crystal  space group  lab value  method  result
hexagonal ordered MnSb0.25As0.75  No. 187  -  r2SCAN+rVV10  total magnetic moment per atom 1.8 Bohr magnetons per atom
orthorhombic NaInTe2 (sodium indium telluride)  No. 72  -  r2SCAN  density ρ 5.07 g/cm³; cohesive energy (E_coh) 2.75 eV/atom
spinel MgGa2O4  -  -  HSE06  theoretical bandgap energy 5.2 eV
beta-Ga2O3  C2/m  band gap 4.6 eV (β)  an optimally tuned hybrid with spin-orbit coupling  theoretical bandgap energy 5.1 eV